Computed values

| compound | space group | case | method | remark | surface energy per unit area [J/m2] | experiment |
|---|---|---|---|---|---|---|
| trigonal C1 Ge1 Si1 Sn1 | P3m1, #156 | (11-20)-oriented surface, 3.7 Å film | PET-OMat-S (machine-learned potential) | - | 0.72 | - |
| trigonal Al1 Ga1 P2 | P3m1, #156 | (11-20)-oriented surface, 3.9 Å film | LDA | doubtful: it includes the strain energy of another functional's geometry | 0.80 | - |
| trigonal As1 Co1 Ni1 Sb1 | P3m1, #156 | (11-20)-oriented surface, 7.4 Å film | SevenNet-l3i5 (machine-learned potential) | - | 0.81 | - |
| monoclinic Ge1 N4 Si2 | P21/m, #11 | (010)-oriented surface, 7.5 Å film | LAK | doubtful: it includes the strain energy of another functional's geometry | 2.67 | - |
| TiNiGe | Pnma | (010) surface, 7.4 Å film | GGA-PBEsol | - | 2.46 | - |
| rock-salt ZrC | Fm-3m | (001) surface, 14.1 Å film | PET-MAD-S 1.6 (machine-learned potential) | - | 1.82 | ZrC (Fm-3m): mean surface energy = 0.9 J/m² |
| rhombohedral Ba1 I1 P1 Zr1 | R3m, #160 | (11-20)-oriented surface, 6.1 Å film | PET-OMat-S (machine-learned potential) | - | 0.42 | - |
| rhombohedral Al2 S3 | R-3c, #167 | (10-11)-oriented surface, 5.0 Å film | PET-OMat-S (machine-learned potential) | - | 0.35 | - |
| β-Si3N4 | - | (0001)-oriented surface, 7.3 Å film | GGA-PBE | doubtful: it includes the strain energy of another functional's geometry | 2.73 | Si3N4 (phase not stated): mean surface energy = 1.8 J/m² (powder, clean, not oxidised) |
| MnFeNi | I4mm | (110) surface, 8.6 Å film | GGA-PBEsol | doubtful | 2.90 | - |
| rhombohedral C1 S1 Si1 Zn1 | R3m, #160 | (11-20)-oriented surface, 6.6 Å film | PET-OMat-S (machine-learned potential) | - | 0.76 | - |
| wurtzite AlP | - | (10-10)-oriented surface, 13.4 Å film | GGA-PBE | doubtful: it includes the strain energy of another functional's geometry | 0.79 | - |